Computed values

Hf13S24 [P-1, triclinic] was studied in r2SCAN meta-GGA, where its bulk modulus equals 44 GPa. Within r2SCAN meta-GGA, C16 Zr2Fe is found to have a bulk modulus of 101 GPa.